Computed values

Q: What does DD-PBE0 on HSE06 geometries give for F on O's site next to Zr on La's site in hexagonal La2O3 in P-3m1 (charge -1, spin 1/2, on the O site with 6 La at a mean 2.73 Å, about C1 symmetry, nucleus: La with 7 O at 2.40 to 3.01 Å, 3.74 Å from the atom with the most spin) (remark: the cell is far too small for this state; the isotropic part lacks core polarization)?
A: The isotropic part of the ¹³⁹La hyperfine tensor is 16.0 MHz and the anisotropic ¹³⁹La hyperfine coupling constant b (A∥ = a + 2b) is 8.84 MHz.

Q: What does PBEsol on HSE06 geometries give for La on Hf's site in HfO2 in Pca21 (charge 0, spin 1/2, about C1 symmetry, nucleus: La with 8 O at 2.29 to 2.97 Å, part of the defect, 2.32 Å from the atom with the most spin) (remark: a lower, rearranged state exists; the electron may be partly the host's own; the isotropic part lacks core polarization)?
A: The isotropic part of the ¹³⁹La hyperfine tensor is 73.0 MHz and the anisotropic ¹³⁹La hyperfine coupling constant b (A∥ = a + 2b) is 55.2 MHz.